r²SCAN run on Co3Pt5 (space group Cmmm) finished: mass density = 17.07 g/cc, energy relative to competing phases = 18 meV per atom, atomization energy per atom = 5.46 eV atom⁻¹, DOS at EF = 0.62 per eV per atom